- gas-phase reaction IrF → Ir + F: r2SCAN-D4//PBE0-D3(BJ) (remark: not checked against measurements; spin-orbit coupling is treated only roughly) BDE at 298 K 398.6 kJ/mol